DFT results

Within PBEsol ΔSCF on r2SCAN+rVV10 geometries, a Cl atom (bonded to Zr, and to Hf of the surface; one of 2 alike) of intact adsorbed ZrCl4 on amorphous HfO2 surface at a coverage of 6.7 F atoms per nm² (coverage 0.84 × 10¹⁴ cm⁻²) (remark: not checked against measurements; one small patch, and a learned potential made the glass; the surface is metastable, as it has a lower form; a bond of the surface opens) is found to have a chemical shift ΔE_b of the chlorine 2p3/2 binding energy relative to chlorine bonded to zirconium in ZrCl4 vapour of -1.13 eV.

A Cl atom (bonded to O of the surface) of reacted Cl2 (split into Cl (on O) and Cl (on In)) on In2O3(111) (bixbyite, clean surface) (coverage 0.56 × 10¹⁴ cm⁻²) was studied in PBEsol ΔSCF on r2SCAN+rVV10 geometries (remark: not checked against measurements; other products may be lower; less sure, as electrons probably drifted into a level that the hole pulls down), where its Cl 2p3/2 binding energy shift relative to Cl bonded to Cl in gas-phase Cl2 equals -2.55 eV.

A Cl atom (in Cl4Ta; bonded to Ta; accepting an H bond from O; one of 4 alike) of the adsorbed product of the step O-H* + TaCl5 → O-TaCl4* + HCl on hydroxylated α-Al2O3(0001), with 15.3 bridging OH per nm² (coverage 0.73 per nm²) was studied in PBEsol ΔSCF on r2SCAN+rVV10 geometries (remark: not checked against measurements; the product may have lower forms), where its Cl 2p3/2 binding energy shift with respect to the mean Cl bonded to Ta in the free TaCl5 molecule (5 atoms) equals -3.48 eV.

Within HSE06 ΔSCF on r2SCAN+rVV10 geometries, a Cl atom (in Cl2HO3Si; bonded to Si; one of 2 alike) of the adsorbed product of the step O-SiHCl2* + O3 → O-SiCl2(OOOH)* (earlier: SiHCl3 binds at O-H and loses Cl as HCl) on α-cristobalite SiO2(101) slab with single (Q3) silanols at a coverage of 4.9 nm⁻² (coverage 0.61 × 10¹⁴ cm⁻²) (remark: not checked against measurements; the product may have lower forms) is found to have a chemical shift ΔE_b of the chlorine 2p3/2 binding energy relative to chlorine bonded to silicon in SiHCl3 vapour of -0.49 eV.